At the r2SCAN+rVV10 level, YS2H2Cl (No. 11) shows an in-plane electron effective mass of 0.65 m_0, an electron DOS mass mde of 0.89 m_0, an effective conduction band density of states (300 K) of 2.1e+19 cm^-3, a spacing of the two lowest CBs of 0.71 eV, a mh* of 1.1 m_0 and a mh* (∥ layers) of 0.79 m_0.